crystal & case & functional & result \\
\hline
decomposition of surface-bound CH$_{2}$C(CH)C(CH$_{2}$)CH$_{2}$ to CH$_{2}$C(CH$_{2}$)C(CH)CH* and H* on Ru/Si-terminated CsCl-type RuSi (110) & - & rev-vdW-DF2 & C-H separation at the saddle point for the dissociating bond 1.74 Å; imaginary frequency of the transition state (magnitude, rigid slab) 737 cm⁻¹; q$_{ads}$(TS), net Bader charge -1.86 e; ZPE correction to E$_{a}$,fwd -0.13 eV \\
formation of cyclo[C(CHC)CH(O)CHCCCH]* and H* from cyclo[C(CHC)CH(O)CHCCHCH]* on the Ru(10$\bar{1}$1) facet & - & rev-vdW-DF2 & C-H separation at the saddle point for the dissociating bond 1.66 Å; imaginary frequency of the transition state (magnitude, rigid slab) 883 cm⁻¹; q$_{ads}$(TS), net Bader charge -1.70 e; ZPE correction to E$_{a}$,fwd -0.16 eV \\
reaction Cu(dmap)2* → Cu(CH3N(CH3)CH2CH(CH2)O)(dmap)* + H* on Al-terminated θ-CuAl2(001) & dmap: 1-dimethylamino-2-propoxide & rev-vdW-DF2 & C-H separation at the saddle point for the dissociating bond 1.64 Å; imaginary frequency of the transition state (magnitude, rigid slab) 1224 cm⁻¹; q$_{ads}$(TS), net Bader charge -3.11 e; ZPE correction to E$_{a}$,fwd -0.23 eV \\
reaction Ir(EtCp)* → Ir(cyclo[C(CHCH3)CHCHCHCH])* + H* on Ir(211) & - & rev-vdW-DF2 & C-H separation at the saddle point for the dissociating bond 1.40 Å; imaginary frequency of the transition state (magnitude, rigid slab) 544 cm⁻¹; q$_{ads}$(TS), net Bader charge 0.08 e; ZPE correction to E$_{a}$,fwd -0.13 eV \\
formation of cyclo[CH$_{2}$CH$_{2}$CH$_{2}$CH$_{2}$CH$_{2}$CH]* and H* from cyclo[CH$_{2}$CH$_{2}$CH$_{2}$CH$_{2}$CH$_{2}$CH$_{2}$]* on the Mo(110) facet & - & rev-vdW-DF2 & C-H separation at the saddle point for the dissociating bond 1.61 Å; imaginary frequency of the transition state (magnitude, rigid slab) 966 cm⁻¹; q$_{ads}$(TS), net Bader charge -0.41 e; ZPE correction to E$_{a}$,fwd -0.17 eV \\
reaction CH$_{2}$CHO* + O* → CHCHO* + OH* on the W(110) surface & - & rev-vdW-DF2 & C-H separation at the saddle point for the dissociating bond 1.53 Å; H–O distance in the transition state, forming bond 1.19 Å; imaginary frequency of the transition state (magnitude, rigid slab) 1277 cm⁻¹; q$_{ads}$(TS), net Bader charge -2.00 e; ZPE correction to E$_{a}$,fwd -0.11 eV \\
surface decomposition of CHCHCH* to CHCHC* + H* on the Si termination of TiSi$_{2}$(111) in the C54 phase & - & rev-vdW-DF2 & C-H separation at the saddle point for the dissociating bond 1.52 Å; imaginary frequency of the transition state (magnitude, rigid slab) 1010 cm⁻¹; q$_{ads}$(TS), net Bader charge -2.33 e; ZPE correction to E$_{a}$,fwd -0.19 eV \\
H loss from CH$_{2}$NH* to give CHNH* and H* on the Si-terminated (10$\bar{1}$1) facet of hexagonal-phase MoSi$_{2}$ & - & rev-vdW-DF2 & C-H separation at the saddle point for the dissociating bond 1.44 Å; imaginary frequency of the transition state (magnitude, rigid slab) 691 cm⁻¹; q$_{ads}$(TS), net Bader charge -1.39 e; ZPE correction to E$_{a}$,fwd -0.15 eV \\